{"compound": "monoclinic HfO2", "system": "vanadium on the Hf site, charge -2, spin 3/2, about C1 symmetry, nucleus: V with 6 O at 2.04 to 2.29 Å, part of the defect and with the most spin", "method": "DD-PBE0 on HSE06 geometries", "remark": "transition-metal guests' couplings missed their lab check; the orbital term is left out, and may be large", "isotropic ⁵¹V hyperfine coupling constant [MHz]": -145, "vanadium-51 axial hyperfine parameter b (with A∥ = a + 2b) [MHz]": 5.32}
{"compound": "an extra Zn atom in amorphous TaB2", "system": "relaxed from the largest voids, mean over sites", "method": "PBEsol on r²SCAN geometries", "remark": "not checked against measurements; a learned potential made the glass", "E_sol (ref. bulk Zn) [eV]": 1.09}
{"compound": "splitting of CH3C(CH3)NCHCH* into CH3C(CH3)N* and C2H2* on the Ni2Al3(10-11) surface with aluminum as the outermost layer", "method": "harmonic transition-state theory on optB88-vdW//rev-vdW-DF2", "remark": "the same calculation in rev-vdW-DF2 missed its lab check on barriers", "log10 k_fwd (s⁻¹) at 200 °C": 6.2, "log10 k_fwd (s⁻¹) at 300 °C": 7.8, "log10 k_fwd (s⁻¹) at 400 °C": 8.9, "log10(k_rev/s⁻¹) at 300 °C, per site at unit coverages": -2.1}
{"compound": "Ge dangling-bond defect (three Si nearest neighbors) near the interface of SiO2 with (001)-oriented relaxed Si0.75Ge0.25", "system": "0.5 Å into the Si0.75Ge0.25 from interface 2, total charge 0, reaction: Ge• + HF → Ge-F + H", "method": "r²SCAN+rVV10", "remark": "one path at one site in one model; not checked against measurements", "forward energy barrier [eV]": 1.91, "activation energy for the reverse reaction, E_a,r [eV]": 0.37, "energy change of the reaction (products minus reactants) [eV]": 1.54}
{"compound": "the reaction Al(CH3CH(CH2)CH3)2(CH2CHCH2)* → Al(CH3CH(CH2)CH3)2* + CH2CHCH2* on Al-terminated NiAl(100)", "method": "harmonic transition-state theory on optB88-vdW//rev-vdW-DF2", "remark": "the same calculation in rev-vdW-DF2 missed its lab check on barriers", "log10 k_fwd (s⁻¹) at 200 °C": 9.8, "log10 k_fwd (s⁻¹) at 300 °C": 10.4, "log10 k_fwd (s⁻¹) at 400 °C": 10.8, "log10(k_rev/s⁻¹) at 300 °C, per site at unit coverages": 6.0, "log10 of the probability of reaction per surface impingement from the gas at 300 °C": 0.0}
{"compound": "α-cristobalite SiO2(101) with 4.9 F per nm², then modified (O replaced by 2 F: 0.6 per nm²)", "system": "recoil ejection of Si from the surface, kick along the outward normal to the Si atom and not to its ligands, which has 2 Si-O and 2 Si-F bonds to the surface or its ligands and lies 1.00 Å below the highest atom, 1.63 nm² cell at 0 K", "method": "r2SCAN", "remark": "not checked against measurements", "rigid dissociation energy for loss of neutral Si (no atoms relaxed) [eV]": 22.98}
{"compound": "clean (110) surface of copper", "system": "Si atom (in SiH3; bonded to 3 H, and to 5 Cu of the surface) of the adsorbed product of the step SiH4 → SiH3* + H*, coverage 0.93 per nm²", "method": "PBEsol ΔSCF on r²SCAN+rVV10 geometries", "remark": "its lab check passed, but had no case like this; the product may have lower forms", "E_B(Si 2p3/2) (E_F = 0, calibrated to one experimental line) [eV]": 100.09}
{"compound": "O vacancy in the interfacial region between Al2O3 and the As-terminated In0.5Ga0.5As(001) substrate", "system": "1.8 Å into the amorphous Al2O3 from interface 1, the upper As-terminated (001) face of In0.5Ga0.5As against Al2O3, at a site bonded to 4 Al", "method": "HSE06", "remark": "one site in one model; this method missed its lab check", "effective correlation energy U_eff at charge state -1 [eV]": -0.34}